[r2SCAN] tetragonal Th₄ZrAgIn₂ (I4/mcm), (001) surface: work function = 3.48 eV
[r2SCAN] trigonal Zr₃₀BeIn₄CBi₁₈ (P31m), (10-10) surface: surface energy = 0.95 J/m²
[r2SCAN] tetragonal BaCu₂O₂ (I4₁/amd), (001) surface, on: cation: adsorption energy of CO on a metal or metalloid ion = -0.54 eV
[r2SCAN] cubic BaPtSb (P2₁3): net moment = 0.00 μB per atom
[r2SCAN] tetragonal InZr₄N₄ (I4/mmm): density = 6.89 g/cm³, energy above competing phases = 175 meV/atom, cohesive energy = 6.49 eV/atom, states at Fermi level = 0.37 per eV per atom
[HSE06] monoclinic Nb₂Mo₂O₁₁ (C2/m): calculated band gap = 3.16 eV
[r2SCAN] ScAl3N4 (Cmmm): density = 4.16 g/cm³, energy above competing phases = 227 meV/atom, cohesive energy = 5.79 eV/atom
[r2SCAN] orthorhombic KLiCuTaS₄ (Ama2): energy of formation = -1.20 eV per atom
[r2SCAN+rVV10] Li2Mg5BeIn2Te10 (P1): density = 4.31 g/cm³, energy above competing phases = 20 meV/atom, cohesive energy = 3.17 eV/atom
[HSEsol] tetragonal Tl₂Mg₇Hg₇Cd₁₆S₃₂ (P-42m): net moment = 0.00 μB per atom
[r2SCAN] cubic copper(I) arsenide (Pm-3m): net moment = 0.00 μB per atom
[r2SCAN] cubic Zr₃Ir (Pm-3n): energy of formation = -0.47 eV per atom
[r2SCAN] rhombohedral Zr₈ON₁₀ (R-3m): density = 6.31 g/cm³, energy above competing phases = 74 meV/atom, cohesive energy = 6.95 eV/atom
[r2SCAN+rVV10] orthorhombic dirubidium tetrathiomolybdate (Pnma): density = 3.18 g/cm³, energy above competing phases = -55 meV/atom, cohesive energy = 3.99 eV/atom
[r2SCAN] hexagonal La₂CuGa₃ (P-6m2): bulk modulus = 70 GPa
[PBEsol] tetragonal SmPtGe (I4₁md): shear modulus = 33 GPa, Young's modulus = 92 GPa